First-principles data

1. HfFe5S6 [#162]: DFT (PBEsol) (remark: not the ground state; doubtful: the cell and its end members may not have kept one structure) energy relative to the composition-weighted average of HfS and FeS in their P63/mmc forms 28.59 meV per atom